Simulation summary

crystal & symmetry & system & method & remark & result \\
\hline
MnCoC2O6 & R-3 & - & PET-OMat-S (machine-learned potential) & - & elastic constant C44 42.28 GPa; Poisson's ratio (Hill average) 0.291; longitudinal speed of sound in a polycrystal 6.700 km/s; transverse speed of sound in a polycrystal 3.637 km/s; elastic Debye temperature 556.9 K \\
Br2 Cl2 Ga1 Tl1 & C2/m & - & r²SCAN & - & theoretical band gap 2.31 eV \\
In3Cu5O4 & Pm & at 1.5 GPa & DFT-LDA & - & theoretical band gap 0.15 eV \\
Cs2 Mn1 S2 & Ibam & - & WC & - & theoretical band gap 1.15 eV \\
As1 Ga2 In1 Sb2 & I-4m2 & - & GGA-PBEsol & - & volume 22.9 Å³/atom \\
Al1 N2 Sc1 & I41/amd & - & GGA-PBE & - & volume 10.1 Å³/atom \\
CdCl2-type NiI2 & R-3m & - & r²SCAN0 & not the ground state & net moment 0.67 μB/atom \\
Cd1 S2 Zn1 & P3m1 & +2% strain along [0001], no Poisson relaxation & SevenNet-l3i5+D3(BJ) (machine-learned potential) & - & energy relative to the unstrained cell 3.283 meV/atom; uniaxial stress, positive in tension 2.344 GPa \\